{"compound": "a-SiO2 with OH coverage of 4.1 nm⁻²", "system": "C atom (in C2H5; bonded to 3 H and C) of reacted AlEt3 (split into C4H10Al (on O) and C2H5 (on Si)), at a coverage of 0.69/nm²", "method": "r2SCAN on r2SCAN+rVV10 geometries", "remark": "one small patch, and a learned potential made the glass; the surface is metastable, as it has a lower form; other products may be lower", "C Bader charge (ground state) [e]": 0.07, "final-state partial charge on C from Bader analysis, including the charge of the core hole [e]": -1.11, "Bader electron gain ΔN of the adsorbate in response to core ionization (overestimates the transferred charge)": 0.15}